Computed values

According to LDA, Cd2SnHgS2Te2 (Cm, monoclinic) (remark: doubtful: the cell and its end members may not have kept one structure) has a formation energy referenced to the Cm phases of CdHgSTe and CdSnSTe of 39.22 meV/atom.